Calculated properties

formula; symmetry; theory; result
TaLaO4; I41/a, tetragonal; DFT-r2SCAN; computed smallest direct gap including spin–orbit coupling (SOC) 5.29 eV
Mo4WNb; Cmmm, orthorhombic; DFT-r2SCAN; "4d orbital population per Nb atom (occupied states) 4.2; mean energy of the filled niobium 4d states measured from the Fermi level -2.65 eV; 5d orbital population per W atom (occupied states) 4.8; mean energy of the filled tungsten 5d states measured from the Fermi level -2.83 eV; 4d orbital population per Mo atom (occupied states) 5.2; mean energy of the filled molybdenum 4d states measured from the Fermi level -2.74 eV"